First-principles data

| compound | space group | case | functional | conduction band minimum below the vacuum level [eV] |
|---|---|---|---|---|
| C$_3$H$_{12}$Li$_2$N$_6$O$_7$S(11$\bar{1}$) slab | C2/c, monoclinic | H$_3$O-terminated, with Li beneath, from the bulk band edges | r2SCAN+rVV10 | 0.58 |
| MnSrLi$_3$N$_3$(10$\bar{1}$4) slab | R$\bar{3}$, rhombohedral | terminated by Li (out of LiN), with N (out of LiN) and Li beneath, from the bulk band edges | DFT (r2SCAN) | 1.51 |